Calculated properties

Calculations on NbGa2 (Pnma) with r2SCAN (remark: metallic, and in good metals electrons carry most of the heat) yield a bulk over shear modulus of 1.61, a longitudinal sound speed of 5.71 km/s, a transverse sound speed of 3.33 km/s, a mean sound speed of 3.69 km/s, a Debye temperature of 436 K and a minimum lattice thermal conductivity of 1.1 W/(m K).
Calculations on FrNb(AsO4)2 (C2/m, monoclinic) with r2SCAN shifted to the HSE06 gap yield a refractive index at long wavelengths of 1.77, an electronic permittivity of 3.13, a refractive index at 589 nm of 1.81, a birefringence at long wavelengths of 0.027, a birefringence at 589 nm of 0.029 and a Abbe number of 29.
With r2SCAN, we obtain for CoPd3Zn4 (P4/mmm) a states at the Fermi level of 0.27 per eV per atom.
With r2SCAN, we obtain for Sc7Pt2S2 (Imm2, orthorhombic) a states at the Fermi level of 0.74 per eV per atom.